With SCAN+rVV10, we obtain for BaScSiF [P4/nmm] (-0.75% biaxial strain in the (100) plane) a theoretical bandgap energy of 0.83 eV.

With BEEF-vdW, we obtain for SrPbC4N4S4 [#5] a volume of 20.5 Å^3/atom.

Calculations on LaMg6Al2 [#123] with PET-MAD-S 1.6 (machine-learned potential) yield a frequency of the lowest Γ-point optical mode (negative values denote imaginary frequencies) of 99.53 cm^-1.

Calculations on AlB3As2P2 [#42] with PBEsol yield a H_V (empirical estimate) of 14.31 GPa, an aggregate compressional wave velocity V_P of 8.090 km/s, a speed of sound (shear waves, polycrystal) of 4.952 km/s and an elastic-constant Debye temperature T_D of 666.5 K.

With PET-MAD-S 1.6 (machine-learned potential), we obtain for ordered PbSe0.75Te0.25 [#12] a frequency of the highest optical mode at Γ in the computed cell of 129.6 cm^-1.

Calculations on Al2O3 [P63/mmc] with MS-PBEl yield a formation enthalpy of -2.92 eV/atom. Experiment gives Al2O3 (corundum, R-3c) a formation enthalpy of -1675.7 kJ/mol (single crystal, 298.15 K, combustion calorimetry).

Calculations on Nb4B2SnTe [P-6m2] (+2.4% uniaxial strain along [11-20], other dimensions held) with HSE06 yield a theoretical bandgap energy of 0.00 eV.

With r2SCAN, we obtain for SnGeSi [#44] a formation enthalpy of 0.09 eV/atom.

With PET-MAD-S 1.6+D3(BJ) (machine-learned potential), we obtain for Sr2SeTe [R3m] a lattice thermal conductivity at 300 K, averaged over x, y and z of 1.625 W/(m K), a phonon thermal conductivity perpendicular to the c-axis at 300 K of 1.842 W/(m K), a κ_L,c(300 K) of 1.192 W/(m K) and an average κ_L at 300 K (isotopically pure) of 1.636 W/(m K).

Calculations on Y2Mn2FeCoGe4 [#21] with HSE06 yield a formation enthalpy of -0.57 eV/atom.

Calculations on Ba2Cu3AgO4 [#12] (pressure: 3 GPa) with HSE06 yield a theoretical bandgap energy of 2.92 eV.

With PBEsol+SOC, we obtain for CoNiCd2 [#123] (remark: doubtful) a total magnetic moment per atom of 0.28 μ_B/atom.